First-principles data

Calculations on GaAlSe3 in R32, No. 155 with PBEsol yield a volume of 20.9 Å³ per atom.
With revPBE, we obtain for TlPbBr3 in Pnma, No. 62 (remark: doubtful) a hole eff. mass (directional harmonic avg.) of 0.858 m_e.
Calculations on Au2CdInSn in P-6m2, No. 187 with SevenNet-l3i5 (machine-learned potential) yield an enthalpy of formation of -0.21 eV/atom.
Calculations on NiIr2Si6 in Immm with MACE-MPA-0 (machine-learned potential) yield a volume of 14.9 Å³ per atom.
With PBEsol, we obtain for the (010) surface of CuSe2 in Pnnm (12.2 Å film) a work function of 5.10 eV.
Calculations on a Se dopant on a P site in TaNbAsP in Pc, No. 7 (dopant: Se, 25%) with PBE yield a theoretical HOMO-LUMO gap of 0.000 eV.
Calculations on the (11-20) facet of In2Ga2AlAs5 in R3m, No. 160 (6.2 Å thick layer) with PBEsol yield a surface energy γ of 0.65 J/m2.
Calculations on Cs2TeBr5Cl in I4mm, No. 107 with r2SCAN (remark: doubtful: it includes the strain energy of another functional's geometry) yield a formation energy referenced to the Fm-3m phases of Cs2TeCl6 and Cs2TeBr6 of 2.204 meV atom⁻¹.